Within WC, 3R-GaAgO2 is found to have an electron band mass of 0.31 m0.